Calculations on a surface Zr atom (bonded to 6 O, and to O of the adsorbate; 1.3 Å below the adsorbate-free surface's top heavy atom) beside intact adsorbed H2O on ZrO2(-111) (monoclinic, hydroxylated, bridging OH at 4.5 nm⁻²) (surface coverage 0.75 nm⁻²) with r2SCAN ΔSCF on r2SCAN+rVV10 geometries (remark: its lab check passed, but had no case like this; its calibration, in a metal, may not carry over; a bond of the surface opens; less sure for a transition metal in a compound) yield a core-level Zr 3d5/2 binding energy (from the vacuum level of the adsorbate-free surface, calibrated to one measured line) of 186.43 eV.